| Formula | Space group | Case | Functional | Remark | Result |
|---|---|---|---|---|---|
| Zr6NiGa2 | P-62m | - | HSE06 | - | average DOS within approximately ±0.4 eV of the Fermi level 0.836 states/eV per atom; maximum phonon frequency at Γ (simulation cell) 221.9 cm-1 |
| W4Pt | R-3m, rhombohedral | - | GGA-PBEsol | - | room-temperature resistivity 44.6 μΩ cm |
| Ba2AgAs | Fm-3m | - | r²SCAN | - | E_f -0.87 eV/atom |
| BeSe | P42/mnm, tetragonal | - | GGA-PBEsol | - | stiffness matrix element C33 157.3 GPa; stiffness matrix element C44 43.36 GPa; isotropic Poisson ratio (VRH) 0.291; longitudinal wave velocity of the polycrystalline aggregate 5.390 km s⁻¹; S-wave velocity of the polycrystalline material 2.927 km s⁻¹; Debye temperature derived from elastic moduli 372.7 K |
| ordered K1.5Na0.5N2Cl | Cm, monoclinic | - | HSE06 | - | volume per atom 22.5 Å³ per atom |
| SrCu2O4 | I41/a, tetragonal | - | PET-OMat-S (machine-learned potential) | - | volume per atom 12.4 Å³ per atom |
| zircon-type TiSiO4 | - | - | HSE06+BSE | - | binding energy Eb of the lowest-energy direct exciton 0.465 eV; first bright exciton energy EX 4.046 eV; n(589 nm) with excitonic effects 2.383 |
| ordered Cd0.5Hg0.5Se0.5Te0.5 | Pm, monoclinic | -0.8% uniaxial strain parallel to [001] | sX-LDA | - | calculated VBM–CBM gap 0.30 eV |
| bcc SF6 | Im-3m, cubic | at 8 GPa | rVV10 | - | lowest ω_opt(Γ) (< 0 if imaginary) -110.7 cm-1 |
| Ni3GaSi2 | P6/mmm, hexagonal | - | GGA-PBEsol | - | stiffness matrix element C33 353.6 GPa; stiffness matrix element C44 76.66 GPa; ħω_p (directional average) 4.963 eV; in-plane Drude plasma frequency 3.440 eV; intraband plasma frequency ωp (E ∥ c) 7.086 eV; directionally averaged resistivity–mean free path product 13.67 10⁻¹⁶ Ω m² |
| TaZnGaSi | I-4m2, tetragonal | - | HISS | - | average DOS within approximately ±0.2 eV of the Fermi level 0.292 states/eV per atom; ⟨vF⟩ 5.175 10⁵ m/s; G_VRH 98.79 GPa; isotropic Young's modulus in the Voigt–Reuss–Hill (VRH) scheme 244.8 GPa; stiffness matrix element C11 278.4 GPa; stiffness matrix element C12 152.8 GPa |
| Cu3Au-type ZrPt3 | - | +1.5% equibiaxial strain in (001) | LDA | without LO-TO splitting | highest-frequency Γ mode without LO–TO splitting 186 cm-1 |
| PtAg5 | P-6m2 | - | LDA | - | E_f -0.01 eV/atom |
| ZrTi2PtO | I4/mcm, tetragonal | - | SevenNet-l3i5 (machine-learned potential) | without LO-TO splitting | highest-frequency Γ mode without LO–TO splitting 467 cm-1 |
| PbBiF5 | C2/c, monoclinic | - | GGA-PBEsol | - | average Pb-site bond length (4 nearest neighbors) 2.366 Å |
| PbZnS2 | Pmn21, orthorhombic | - | r²SCAN | - | volume per atom 25.3 Å³ per atom |